Simulation summary

Task: estimate the r²SCAN+D3(BJ) result for C18H14O2S2 (P-1) (at 2 GPa).
Answer: theoretical bandgap 0.74 eV

Task: estimate the vdW-DF-cx result for BaCd₂K₂Se₄ (C2/m, no. 12).
Answer: average electron effective mass 0.23 mₑ